Calculated properties

cubic strontium nickelate by DFT (r2SCAN) → net magnetization 0.24 μB/atom
(NH4P)(PNH2F2) (Pc) by r²SCAN+D4 → net magnetization 0.00 μB/atom
Na₅BO₄ (Pmmn, #59) by DFT (PBE) → net magnetization 0.00 μB/atom
Li4AgF5 (R-3m) by r²SCAN+rVV10 → net magnetization 0.00 μB/atom
RbLu2F7 (Cmmm) by r²SCAN+rVV10 → net magnetization 0.00 μB/atom
Na₂ZnGeSe₄ (I-4, #82) by r²SCAN+rVV10 → net magnetization 0.00 μB/atom
La₂CuRhO₆ (R-3, #148) by r²SCAN+rVV10 → net magnetization 0.20 μB/atom
TiFeAl (Ama2, #40) by DFT (r2SCAN) → net magnetization 0.35 μB/atom
Nb3Be2 (P4/mbm) by DFT (r2SCAN) → net magnetization 0.00 μB/atom
CsCr₃O₈ (P-3m1, #164) by r²SCAN+U → net magnetization 0.00 μB/atom
As₄TeSe₅ (P1, #1) by DFT (r2SCAN) → net magnetization 0.00 μB/atom
lutetium borate (P2₁, #4) by r²SCANh → net magnetization 0.00 μB/atom
CsCl-type thorium monotelluride by DFT (r2SCAN) → net magnetization 0.00 μB/atom
InGa₂Al₂Sb₅ (C2, #5) by DFT (r2SCAN) → net magnetization 0.00 μB/atom
Zr₃Al₃C₅ (R3m, #160) by DFT (r2SCAN) → net magnetization 0.00 μB/atom
Ni₅Ga₃Ge₂ (Cmcm, #63) by DFT (r2SCAN) → net magnetization 0.00 μB/atom